Simulation summary

Q: What does HSE06 give for a molybdenum substitutional on tin in rutile tin dioxide [P4<sub>2</sub>/mnm] (charge 0, spin 1, about C2h symmetry, nucleus: Mo with 6 O at 2.01 to 2.06 Å, part of the defect and with the most spin) (remark: transition-metal guests' couplings missed their lab check; the orbital term is left out, and may be large)?
A: The isotropic ⁹⁵Mo hyperfine coupling a is 78.3 MHz and the axial ⁹⁵Mo hyperfine coupling b (A∥ = a + 2b) is -14.4 MHz.

Task: estimate the r2SCAN+rVV10 result for a neutral As atom on Si's site in clean Si(001)-2×1, strained by −1.5% in its plane (periodic cell with a 2.29 nm² cross section) (remark: a carrier lies partly on the slab's underside).
Answer: Hirshfeld charge of the As atom (in the top atomic layer) -0.04 e, Hirshfeld charge of the As atom (in the second atomic layer) 0.01 e, Hirshfeld charge of the As atom (in the third atomic layer (between the dimer rows)) 0.04 e, Hirshfeld charge of the As atom (in the third atomic layer (under a dimer row)) 0.03 e, Hirshfeld charge of the As atom (in the fourth atomic layer (between the dimer rows)) 0.04 e and Hirshfeld charge of the As atom (in the fourth atomic layer (under a dimer row)) 0.02 e

Task: estimate the r2SCAN+rVV10 result for the etch step (*N)2(*NH)SiCl + HF(g) → (*N)(*NH)SiClF + *NH (HF breaking the Si-N back bond (to *N)) on β-Si3N4(0001) with 6.0 NH2 and 6.0 NH per nm² (1.50 nm² cell).
Answer: length of the new Si-F bond in the product 1.60 Å and length of the new N-H bond in the product 1.01 Å

Task: estimate the r2SCAN+rVV10 result for a Br atom (in Br3Si; bonded to Si, and to Zr of the surface) of reacted SiBr4 (split into Br3Si (on O and Zr) and Br (on Zr)) on clean (-111)-oriented monoclinic ZrO<sub>2</sub> surface (surface coverage 0.75 nm⁻²) (remark: other products may be lower).
Answer: bond length Br-Si 2.23 Å, bond length Br-Zr (to the surface) 3.17 Å and height above the adsorbate-free surface's top heavy atom 2.2 Å

Task: estimate the B3LYP-D4/C-PCM result for the second transition state in the aqueous cleavage of the Si-N bond of Si(NH2)3-NH2 (a cluster model of silicon nitride) by OH⁻ (2 further explicit waters, etchant at 1 mol/L, associative path; at this point: H transfer).
Answer: Si-N distance (bond to the leaving group) 1.928 Å and magnitude of the imaginary frequency 891 cm-1

Task: estimate the r2SCAN on HSE06 geometries result for the zinc–vacancy complex (Zn<sub>Al</sub>–Va<sub>Al</sub>) in wurtzite aluminum nitride (charge state 0, S = 1, approximately Cs symmetry) (remark: the ground state is unsure; may be spin-contaminated).
Answer: net spin on all the Al atoms 0.01 electrons, net spin on all the N atoms 2.01 electrons and net spin on all the Zn atoms -0.02 electrons

Q: What does r2SCAN+rVV10 give for cluster of 5 Mn atoms on Cu(100) (most stable isomer lying flat on the surface)?
A: The shortest Mn-Mn distance within the cluster is 2.65 Å, the shortest distance to a surface Cu atom is 2.46 Å, the net Bader charge on the cluster is 1.88 e, the net Hirshfeld spin moment on the cluster is 4.8 μB and the adhesion energy against the free cluster frozen in this shape (positive if bound) is 11.47 eV.

Task: estimate the HSE06 ΔSCF on r2SCAN+rVV10 geometries result for a C atom (in C7H12NZr; bonded to 3 H and N; one of 2 alike) of the adsorbed product of the step O-Zr(C5H5)(NMe2)2* → O-ZrH(C5H5)(NMe2)* + MeN=CH2 (earlier: ZrCp(NMe2)3 binds at O-H and loses NMe2 as HNMe2) on α-cristobalite SiO2(101) with 4.9 single silanols per nm² (coverage 0.61 per nm²) (remark: not checked against measurements; the product may have lower forms).
Answer: core-level C 1s binding-energy shift (relative to C bonded to 3 H and N in gaseous ZrCp(NMe2)3) 0.12 eV

Task: estimate the r2SCAN result for gallium antimonide (GaSb) [F-43m] ((100) biaxial tension, equal in-plane strains, zero out-of-plane normal stress) (remark: on a k-mesh that may miss the band edges).
Answer: calculated band gap (at 0% biaxial strain) 0.38 eV, calculated band gap (at 0.8% biaxial strain) 0.25 eV, calculated band gap (at 2% biaxial strain) 0.06 eV, calculated band gap (at 4% biaxial strain) 0.19 eV, calculated band gap (at 6% biaxial strain) 0.20 eV and calculated band gap (at 8% biaxial strain) 0.00 eV

Q: What does PBE0-D3(BJ)//ωB97X-D3(BJ) give for the product complex of the gas-phase ligand exchange AlH(CH3)2 + Al(N(CH3)2)3 → Al(N(CH3)2)(CH3)2 + AlH(N(CH3)2)2 (singlet) (remark: not checked against measurements)?
A: The enthalpy at 298 K relative to the separated reactants is -247.0 kJ/mol.

Task: estimate the ωB97X-D3(BJ) result for gaseous Si(OCH3)3(OCHO).
Answer: dipole moment 1.63 D

Task: estimate the LDA + Kubo-Greenwood on PBEsol geometries result for VSi<sub>2</sub> (amorphous) (quenched melt, moments initialised ferromagnetically, phonons neglected) (remark: the same calculation in PBEsol missed its lab check on glasses; such Si-rich glasses come out far too low; not fully relaxed; a learned potential made the glass).
Answer: residual resistivity of one spin channel alone (spin parallel to the starting moments) 400 μΩ cm and residual resistivity of one spin channel alone (spin antiparallel to the starting moments) 400 μΩ cm

Q: What does rev-vdW-DF2 give for *SiF<sub>2</sub>I → *SiFI + *F on Mo<sub>5</sub>Si<sub>3</sub>(110) (Si-terminated)?
A: The Si-F distance in the transition state (breaking bond) is 2.00 Å, the magnitude of the transition state's imaginary frequency (rigid slab) is 64 cm-1, the net Bader charge on the adsorbate in the transition state is -0.67 e and the zero-point correction to the forward barrier is -0.03 eV.

Task: estimate the harmonic transition-state theory on rev-vdW-DF2 result for the reaction Pt(CH3)3(Cp)* + O* → Pt(CH3)3* + cyclo[CH(O)CHCHCHCH]* on Pt(111) (remark: this method missed its lab check on barriers; only an estimate, as no saddle converged).
Answer: log10 of the forward rate constant in s⁻¹ (200 °C, per site at unit coverages) 8.0, log10 of the forward rate constant in s⁻¹ (300 °C, per site at unit coverages) 9.0, log10 of the forward rate constant in s⁻¹ (400 °C, per site at unit coverages) 9.7 and log10 of the backward rate constant in s⁻¹ (300 °C, per site at unit coverages) -9.3

Q: What does a mean-field microkinetic model on r2SCAN+rVV10//rev-vdW-DF2 (worse than guessing on published processes) give for thermal ALD of CuAl2 on Al/Cu-terminated θ-CuAl2(101) from [CuI]3, then AlI3, then H2 (doses: 10 Pa for 2 s then 100 Pa for 10 s then 100 Pa for 10 s, with 5 s purges) (remark: this model missed its lab check; growth may be false or begin too cold, as the functionals may put it too far downhill; growth from the precursor alone may be false; saturation is unsure, as dense layers rebuild the surface; unlimited, CVD-like growth from an endless supply of gas, off the film's composition)?
A: The net Al growth per cycle (300 °C) is 0.00 atoms/nm², the net Cu growth per cycle (300 °C) is 140000 atoms/nm², the net Al growth per cycle (400 °C) is 0.00 atoms/nm² and the net Cu growth per cycle (400 °C) is 240000 atoms/nm².

Q: What does rev-vdW-DF2//r2SCAN+rVV10 give for the reaction C5H5* + H* → CpH (ligand's removal by adsorbed hydrogen; following CpH → C5H5* + H*) on Ta(110) clean surface (1.23 nm² slab cell) (remark: not checked against measurements)?
A: The reaction energy (to the separated products) is 3.85 eV.